Computed values

compound; symmetry; functional; result; experiment
hexagonal niobium monoxide; No. 187; r2SCAN; "mass per unit volume 8.108 g/cm3; mean distance to the closest neighbouring atom 2.292 Å; lattice parameter along the a axis 2.832 Å; cell parameter along the c axis 3.211 Å; average distance from the O site to its 6 nearest neighbors 2.292 Å"; NbO (Pm-3m): density 7.3 g/cm³ (X-ray)
hexagonal magnesium platinum zinc germanide (Mg3PtZn3Ge2); No. 189; r2SCAN; "mass per unit volume 6.548 g/cm3; mean distance to the closest neighbouring atom 2.604 Å; lattice parameter along the a axis 6.580 Å; cell parameter along the c axis 4.122 Å; average distance from the Zn site to its 12 nearest neighbors 2.876 Å"; -
tetragonal copper indium antimonide (Cu3InSb2); No. 139; r2SCAN; "mass per unit volume 7.762 g/cm3; mean distance to the closest neighbouring atom 2.618 Å; lattice parameter along the a axis 3.712 Å; cell parameter along the c axis 17.05 Å; average distance from the Cu site to its 6 nearest neighbors 2.737 Å"; -
orthorhombic ZrFe3Co2 intermetallic; No. 44; r2SCAN; "mass per unit volume 7.875 g/cm3; mean distance to the closest neighbouring atom 2.507 Å; lattice parameter along the a axis 4.868 Å; lattice parameter b 4.891 Å; cell parameter along the c axis 6.672 Å; mean Co–neighbor distance (6 nearest neighbors) 2.411 Å"; -
Hf2SnSTe4Se; P1; rVV10; "mass per unit volume 6.595 g/cm3; mean distance to the closest neighbouring atom 2.754 Å; lattice parameter along the a axis 6.269 Å; lattice parameter b 6.958 Å; cell parameter along the c axis 7.215 Å; mean Se–neighbor distance (3 nearest neighbors) 2.774 Å"; -
rhombohedral lithium zinc arsenide; No. 166; r2SCAN+rVV10; "mass per unit volume 4.141 g/cm3; mean distance to the closest neighbouring atom 2.491 Å; lattice parameter along the a axis 4.125 Å; cell parameter along the c axis 24.04 Å; average distance from the Zn site to its 3 nearest neighbors 2.414 Å"; LiZnAs (zincblende, F-43m): density 4.58 g/cm³
2H-tungsten ditelluride; No. 194; r2SCAN+rVV10; "mass per unit volume 9.458 g/cm3; mean distance to the closest neighbouring atom 2.723 Å; lattice parameter along the a axis 3.539 Å; cell parameter along the c axis 14.21 Å; mean W–neighbor distance (6 nearest neighbors) 2.723 Å"; WTe2 (orthorhombic, Pmn21): density 9.43 g/cm³ (298 K)
cubic sodium calcium cobalt hydride (NaCaCoH6); No. 216; r2SCAN; "mass per unit volume 2.541 g/cm3; mean distance to the closest neighbouring atom 1.739 Å; lattice parameter along the a axis 6.944 Å; average distance from the Na site to its 12 nearest neighbors 2.463 Å"; -
Ti2GeSi3; P4/mmm; r2SCAN; "mass per unit volume 4.793 g/cm3; mean distance to the closest neighbouring atom 2.664 Å; lattice parameter along the a axis 4.575 Å; cell parameter along the c axis 8.360 Å; average distance from the Ti site to its 10 nearest neighbors 2.707 Å"; -
cubic Ti6InPb intermetallic; No. 200; r2SCAN; "mass per unit volume 6.948 g/cm3; mean distance to the closest neighbouring atom 2.692 Å; lattice parameter along the a axis 5.261 Å; average distance from the Pb site to its 12 nearest neighbors 2.946 Å"; -
hexagonal SrPdAu4 intermetallic; No. 187; r2SCAN; "mass per unit volume 13.13 g/cm3; mean distance to the closest neighbouring atom 2.863 Å; lattice parameter along the a axis 5.611 Å; cell parameter along the c axis 4.555 Å; average distance from the Au site to its first coordination shell 2.800 Å"; -
Mg7S3SeTe3; R3m; r2SCAN; "mass per unit volume 3.124 g/cm3; mean distance to the closest neighbouring atom 2.560 Å; lattice parameter along the a axis 4.265 Å; cell parameter along the c axis 73.70 Å; average distance from the Mg site to its 4 nearest neighbors 2.625 Å"; -
trigonal CaTlSbBr6; No. 149; r2SCAN; "mass per unit volume 4.176 g/cm3; mean distance to the closest neighbouring atom 2.887 Å; lattice parameter along the a axis 7.383 Å; cell parameter along the c axis 7.123 Å; mean Br–neighbor distance (2 nearest neighbors) 2.861 Å"; -
trigonal BaLaCd2Sn2 intermetallic; No. 164; PBEsol; "mass per unit volume 6.861 g/cm3; mean distance to the closest neighbouring atom 3.057 Å; lattice parameter along the a axis 4.911 Å; cell parameter along the c axis 8.558 Å; average distance from the Cd site to its 3 nearest neighbors 2.858 Å"; -
orthorhombic ReIr5 intermetallic; No. 65; r2SCAN; "mass per unit volume 22.26 g/cm3; mean distance to the closest neighbouring atom 2.679 Å; mean Re–neighbor distance (12 nearest neighbors) 2.700 Å"; -
LiF3; R-3m; HSE06; "mass per unit volume 2.335 g/cm3; mean distance to the closest neighbouring atom 1.711 Å; cell parameter along the c axis 7.033 Å"; -